Computed values

formula  case  functional  remark  min E<sub>seg</sub> vs. substitutional solute in bulk MoSi<sub>2</sub> (E<sub>seg</sub> < 0: segregation favored) [eV]
Co on the Si site at the (112)[1-10] symmetric tilt grain boundary in C11b MoSi<sub>2</sub>  1 solute atom per 0.82 nm²  RPBE  not checked against measurements; the solute relaxes over 1 Å off that site  -1.25